Within DFT-LDA, a neutral Sb vacancy (site 2 of 2) in AlGaAsSb [Pm] (32-atom cell, from the pure elements) is found to have a formation energy of 2.1 eV.
Within rev-vdW-DF2, a neutral W self-interstitial in WSeTe [Pm] (24-atom cell, from the pure elements) is found to have a formation energy of 4.7 eV.
Within MACE-MPA-0 (machine-learned potential), a neutral Nb-on-Mo antisite defect in MoNbN₂ [P6₃/mmc] (32-atom cell, from the pure elements) is found to have a formation energy of -1.2 eV.
A neutral H interstitial in Si4CGe3 [Amm2] (32-atom cell, from the pure elements) was studied in DFT (PBE), where its formation energy equals -1.0 eV.
A neutral Ti vacancy in HfTiW4 [F-43m] (24-atom cell, from the pure elements) was studied in DFT (r2SCAN) (remark: doubtful: it includes the strain energy of another functional's geometry), where its formation energy equals 6.2 eV.
Within DFT (r2SCAN), a neutral Al-on-In antisite defect in ordered In₀.₂₅Ga₀.₂₅Al₀.₅N [Pm] (32-atom cell, from the pure elements) (remark: doubtful: it includes the strain energy of another functional's geometry) is found to have a formation energy of -3.4 eV.
A neutral H interstitial in AgAl [P3m1] (32-atom cell, Ag-rich) was studied in rev-vdW-DF2 (remark: doubtful: it includes the strain energy of another functional's geometry), where its formation energy equals 0.9 eV.
A neutral Al vacancy defect (site 3 of 8) in ordered AlP₀.₃₇₅As₀.₆₂₅ [R3m] (48-atom cell, from the pure elements) was studied in PET-OMat-S (machine-learned potential), where its formation energy equals 4.9 eV.
Within DFT-LDA, a neutral O vacancy defect (site 2 of 5) in SnZr₃Ba₄O₁₂ [P4/mmm] (40-atom cell, from the pure elements) (remark: doubtful: it includes the strain energy of another functional's geometry) is found to have a formation energy of 7.2 eV.
A neutral La vacancy defect in 3R-CuLaO₂ (32-atom cell, from the pure elements) was studied in SevenNet-0 (machine-learned potential), where its formation energy equals 10.4 eV.
Within DFT (PBE), a neutral As vacancy defect (site 3 of 3) in ordered Ga₀.₅Al₀.₅P₀.₂₅As₀.₇₅ [P1] (32-atom cell, from the pure elements) is found to have a formation energy of 3.7 eV.
A neutral Mg-on-Pr antisite in Mg2Pr [Fd-3m] (24-atom cell, Mg-rich) was studied in DFT (PBE) (remark: doubtful), where its formation energy equals 0.3 eV.